Simulation summary

According to ωB97M-V/SMD//B3LYP-D4, Ga–As bond cleavage in Ga(OH)$_{2}$(H$_{2}$O)-AsH$_{2}$ (a cluster model of GaAs) by HF in aqueous solution (4 further explicit waters, etchant at 1 mol/L, a path on which the metal first binds the new group) (remark: this method missed its lab check; the metal has fewer neighbors than in many solids, so may react far more easily than its film; the metal may hold too few waters; ωB97M-V's barriers on metals are below measured ones) has an in vacuo electronic energy contribution to the free energy of activation at 25 °C of 124.0 kJ/mol, a continuum solvation correction ΔΔG_solv to the free-energy barrier at 25 °C of -33.9 kJ/mol, a vibrational zero-point term in the activation Gibbs energy at T = 25 °C of -12.6 kJ/mol, a thermal enthalpy contribution to the Gibbs free energy of activation at 25 °C of -2.6 kJ/mol and a −TΔ‡S (25 °C) of 6.6 kJ/mol.

According to DD-r2SCAN, Fe on B's site in cubic BAs (F-43m) (net spin 5 μB at charge 0 and 4 μB at charge -1) (remark: the spin is unsure; such values missed their lab check) has a reorganization energy in charge state 0, from the optimized geometry of charge state -1 of 0.05 eV, a Huang–Rhys factor for lattice relaxation after the charge-state change -1 → 0, evaluated in charge state 0 of 1.4, an effective phonon energy at charge 0, 0/-1 configuration coordinate of 34 meV, a reorganization energy in charge state -1, from the optimized geometry of charge state 0 of 0.05 eV, a Huang–Rhys factor for lattice relaxation after the charge-state change 0 → -1, evaluated in charge state -1 of 1.3 and an effective phonon energy at charge -1, 0/-1 configuration coordinate of 34 meV.

At the rev-vdW-DF2 level, the band of the symmetric Si-C stretch of CH3 bonded to Si (mixed with the motion of the slab's own bonds; one mode per cell) at the reacting site after the step O-H* + SiMe3(OEt) → O-SiMe2(OEt)* + CH4 on amorphous SiO2 with 4.1 OH per nm² (1.5 nm² cell) (remark: not checked against measurements; one small patch, and a learned potential made the glass; the product may have lower forms; less sure, as it couples to atoms that were held) shows a surface-normal component of the infrared intensity per cell of 0.0 km/mol.

At the PBEsol on rescaled r2SCAN geometries level, a free-standing (111) slab, 1.16 nm thick, of TaC (Fm$\bar{3}$m) (9 atomic layers, both faces Ta-terminated) shows a DOS at E$_{F}$ of 0.424 states/(eV atom).

At the RPBE on r2SCAN geometries level, Ca migration by the vacancy mechanism in CuAl2 (I4/mcm) (on Al's site, paired with a vacancy of Al) (remark: not checked against measurements; an upper bound; activation energies built on it missed their lab check) shows an E$_{m}$ in the (110) plane of 1.81 eV, an upper bound on the 3D migration barrier of 2.10 eV and a highest saddle-point energy for solute jumps, relative to the most stable solute–vacancy pair of 1.39 eV.

At the r2SCAN+rVV10 level, Re on Ge's site in cristobalite-like GeSe2 (I-42d) (remark: this charge state isn't settled) shows a shortest Re–Se bond length, q = -2 of 2.32 angstrom, an off-centre displacement of the Re atom at charge -2 of 0.45 angstrom, a shortest Re–Se bond length, q = -3 of 2.28 angstrom and an off-centre displacement of the Re atom at charge -3 of 0.53 angstrom.

According to LAK on r2SCAN geometries, an O atom (bonded to 4 Zn; 3.72 Å from the defect) (the lower in coupling of 2 such) at an O vacancy (charge +2; the missing O was bonded to 2 Ga and 1 Zn; nearest metals Ga at 2.1 Å, Zn at 2.6 Å, Zn at 3.0 Å, Ga at 3.3 Å and Zn at 3.4 Å) in amorphous Ga-Zn oxide (Ga:Zn = 1:5) (remark: such values missed their lab check; a learned potential made the glass; the sign means little, as η is near 1) has a ¹⁷O QCC (C_Q) of 1.86 MHz.

According to r2SCAN-D4//ωB97X-D3(BJ), the gas-phase ion-pair formation e⁻ + Hf(OMe)4(thf) → Hf(OMe)3(thf)⁺ + OCH3⁻ + e⁻ (thf: tetrahydrofuran) (remark: not checked against measurements) has a thermochemical reaction threshold ΔE(0 K) of 7.40 eV.

According to r²SCAN, an H atom (neighbours Zn at 1.67 Å (which has 3 O), Ga at 1.92 Å (4 O), Zn at 2.11 Å (4 O); nearest O at 2.25 and 2.41 Å) at interstitial H (charge -1; as H on metal; nearest metals Zn at 1.7 Å, Ga at 1.9 Å, Zn at 2.1 Å, Ga at 2.4 Å and Zn at 2.9 Å) in amorphous indium gallium zinc oxide with an atomic ratio of In:Ga:Zn = 1:3:6 (remark: such values missed their lab check, which had only other elements; a learned potential made the glass; usually not the lowest form at this charge) has an electric quadrupole coupling constant C_Q of the ²H nucleus of 0.058 MHz and an asymmetry η$_{Q}$ of the quadrupole coupling tensor of 0.27.

At the PBEsol ΔSCF on r2SCAN geometries level, P on N's site next to interstitial Li in wurtzite GaN (P63mc) (charge +1, atom: Ga with 3 N at 1.88 to 1.99 Å, 1 P at 2.22 Å and 1 Li at 2.34 Å, 2.2 Å from the defect) (remark: such values missed their lab check, which had only other elements) shows a Ga 2p core-level shift (CLS) referenced to the ideal bulk crystal of 0.51 eV.

According to PBEsol ΔSCF on r2SCAN+rVV10 geometries, an O atom (in HO4Ru; bonded to Ru, and to 2 Ge of the surface) of reacted RuO4 (turned into HO4Ru (with H from the slab, on Ge)) on Ge(100)-2×1 surface saturated with H–Ge–Ge–OH dimers, all oriented the same way within a row (coverage 0.78 per nm²) (remark: its lab check passed, but had no case like this; other products may be lower) has a BE(O 1s) relative to E$_{vac}$ of the surface prior to adsorption (single-line experimental calibration) of 535.62 eV.

According to harmonic transition-state theory on optB88-vdW//rev-vdW-DF2, HCOOH* dissociation into COOH* + H* on the Mo(110) surface at an acac coverage of 2.3 nm⁻² (1.75 nm² cell, acac: acetylacetonate) (remark: the same calculation in rev-vdW-DF2 missed its lab check on clean surfaces' barriers; the layer has a lower arrangement that the search missed; the saddle is mainly another motion than the bond's breaking) has a log10 k$_{fwd}$ (s⁻¹) at 200 °C of 11.2, a log10 k$_{fwd}$ (s⁻¹) at 300 °C of 11.5, a log10 k$_{fwd}$ (s⁻¹) at 400 °C of 11.7 and a 300 °C reverse rate constant per site at unit coverages, log10(k/s⁻¹) of 7.7.